Crystal  Symmetry  Functional  Remark  net magnetization [μ_B/atom]
molybdenum monoarsenide  P6̄m2, No. 187  r2SCAN+rVV10  -  0.00
CaSnPBr  R3m  r2SCAN+rVV10  -  0.00
plumbous oxide  Fm3̄m, No. 225  HSE  -  0.00
BaSn2SeI4  I4/mcm  r2SCAN+rVV10  -  0.00
erbium orthoniobate  Cmc2₁, No. 36  r²SCAN  4f moments left out  0.00
Ag₄Yb  I4/m, No. 87  GGA-PBE  -  0.00
FeZr₃  C2/m, No. 12  r²SCAN  -  0.00
Ti₃O₃N₂F₄  Amm2, No. 38  r²SCAN  -  0.00
Cd₂BaLi₂Ge₂  R3̄m, No. 166  r²SCAN  -  0.00
RuBaP  P4/nmm, No. 129  r2SCAN+rVV10  -  0.04
CdYbBaSb₂  Cmc2₁, No. 36  r2SCAN+rVV10  -  0.00
Ta2CN2  P-4m2  r²SCAN  -  0.00